| crystal | system | functional | remark | NQCC C_Q for Ga-71 [MHz] |
|---|---|---|---|---|
| a-InGaZnO₄ obtained at a quenching rate of 3 K ps⁻¹ | Ga atom (bonded to 5 O; 3.12 Å from the defect) at an O vacancy (charge +2; the missing O was bonded to 3 In; nearest metals In at 2.3 Å, In at 2.6 Å, In at 2.7 Å, Ga at 2.8 Å and Ga at 3.1 Å) | LAK on r2SCAN geometries | such values missed their lab check; a learned potential made the glass | -7.5 |